Simulation summary

## rhombohedral ScZn3InO6 in R3m
GGA-PBEsol results
remark: doubtful
mean clamped-ion dielectric constant: 4.953
long-wavelength index of refraction (isotropic average): 2.225

## monoclinic BeZnCd4S6 in Cm
r²SCAN results
mean clamped-ion dielectric constant: 5.388
long-wavelength index of refraction (isotropic average): 2.321

## orthorhombic Ga5AlSb6 in Pmm2
r²SCAN results
remark: doubtful
mean clamped-ion dielectric constant: 14.38
long-wavelength index of refraction (isotropic average): 3.792

## hexagonal silica in P6_322, +3.38% shear deformation between [11-20] and [1-100]
r²SCAN results
remark: doubtful: the cells may differ in a second way, such as a distortion that only some of them made, so their differences needn't come from the stated change
mean clamped-ion dielectric constant: 2.097
experiment: unstrained SiO2 (amorphous): electronic permittivity = 2.13 (293 K, square of refractive index)

## La3CuSnSe7 in P63, -2.4% biaxial strain in the (0001) plane
GGA-PBEsol results
remark: doubtful
mean clamped-ion dielectric constant: 9.840
long-wavelength index of refraction (isotropic average): 3.137

## orthorhombic SnSi2O6 in Ima2
r²SCAN results
mean clamped-ion dielectric constant: 2.575
long-wavelength index of refraction (isotropic average): 1.605

## orthorhombic Mg2Cd3Se2Te3 in Imm2, P = 2 GPa
GGA-PBEsol results
remark: doubtful
mean clamped-ion dielectric constant: 6.964
long-wavelength index of refraction (isotropic average): 2.639

## monoclinic Mg2Zn2SeS3 in C2
GGA-PBEsol results
mean clamped-ion dielectric constant: 5.237
long-wavelength index of refraction (isotropic average): 2.288